First-principles data

Within GGA-PBE, HfSnTi2O8 (C2) is found to have a calculated density of 6.563 g/cc, a ⟨dNN⟩ of 1.903 Å and a Sn–neighbour distance averaged over the 8 closest atoms of 2.232 Å.
Within GGA-PBEsol, Sr4Te3S (Pm-3m) is found to have a calculated density of 4.684 g/cc, a ⟨dNN⟩ of 3.237 Å, an a-axis lattice constant of 6.474 Å, a Te–neighbour distance averaged over the 6 closest atoms of 3.237 Å and a S–neighbour distance averaged over the 6 closest atoms of 3.237 Å.